DFT results

Task: estimate the PW91 result for the (0 0 1) face of potassium iodide (KI) in Fm-3m, no. 225 (slab thickness = 7.2 Å).
Answer: calculated band-gap energy 3.98 eV
Experimentally, bulk KI (B1 (NaCl-type), Fm-3m) has a band gap of 6.2 eV.

Q: What does LDA give for rocksalt calcium monoselenide?
A: The calculated band-gap energy is 1.81 eV.
In the lab, it shows a band gap of 3.85 eV (NaCl type, single crystal, 2 K, indirect, X conduction band to Gamma valence band).